Calculated properties

| Compound | Symmetry | System | Method | Remark | ion-clamped dielectric constant | measured |
|---|---|---|---|---|---|---|
| m-GaTe | - | cell and ions relaxed in r2SCAN+rVV10 | DFT-r2SCAN | - | 8.66 | electronic permittivity 6.2 |
| stibnite-type Bi₂S₃ | - | - | RPBE | it relaxed far from the starting structure | 7.21 | electronic permittivity 10.9 (orthorhombic) |
| Cs2 O12 Te1 W3 | P6₃, hexagonal | - | HSE06+D3 | - | 3.91 | - |
| B2 CsCl | - | cell and ions relaxed in r2SCAN+rVV10 | DFT-PBEsol | on the structure from r²SCAN+rVV10 | 2.95 | electronic permittivity 2.63 (290 K) |
| rock-salt BaS | - | cell and ions relaxed in r2SCAN+rVV10 | DFT-r2SCAN | - | 4.41 | electronic permittivity 4.64 (rock-salt) |
| β-SiC | - | - | DFT-PBE | - | 7.00 | electronic permittivity 6.38 (3C, infrared transmission) |
| frankdicksonite (BaF₂) | - | - | DFT (LDA) | - | 2.47 | electronic permittivity 2.09 |
| Cl1 Na1 O3 | P2₁3, cubic | - | DFT-r2SCAN | - | 2.32 | electronic permittivity 2.26 (square of refractive index, labelled sodium D line) |
| zinc-blende AlAs | - | at the r2SCAN geometry | r²SCAN with independent particles and G0W0's gap | - | 7.68 | electronic permittivity 8.2 (zinc-blende) |
| K1 O3 V1 | Pbcm, orthorhombic | - | PBE+D3 | - | 3.31 | - |
| chalcopyrite ZnSiAs₂ | - | - | revPBE | - | 13.1 | electronic permittivity 10.475 (along c) |
| wolframite NiWO₄ | - | - | DFT-PBE | - | 8.30 | - |